When rhombohedral Ni₃La (space group R3̄m) (uniaxially strained by +2% along [11̄00], zero transverse strain) is calculated with PBEsol, the average nearest-neighbor distance is 2.560 Å, the shortest Ni–X distance (X in the first shell) is 2.437 Å and the distance from Ni to its farthest first-shell neighbor is 2.579 Å. When monoclinic Al₇Ni (space group C2/m) (-2.25% (001) biaxial strain, out-of-plane dimension fixed) is calculated with r2SCAN, the strain energy is 12.56 meV/atom and the average of the two in-plane principal stresses (tension taken as positive) is -6.502 GPa. We ran MACE-MPA-0 (machine-learned potential) on CdMnO2 (space group R-3m) (+1.5% biaxial strain in the (0001) plane) (remark: not the ground state) and found that its strain energy is 4.478 meV/atom and its average of the two in-plane principal stresses (tension taken as positive) is 3.673 GPa. When monoclinic LuScLa₂O₆ (space group Pm) is calculated with PBE, the ρ is 6.712 g cm⁻³, the average nearest-neighbor distance is 2.185 Å, the unit-cell parameter b is 3.876 Å, the lattice parameter c is 6.206 Å, the β angle of the conventional unit cell is 95.55 deg and the mean Sc-site bond distance (CN = 7) is 2.497 Å.